Ti₂MoPt [Fm-3m, no. 225]
functional: PET-OMAD-S (machine-learned potential)
bulk modulus B0: 188 GPa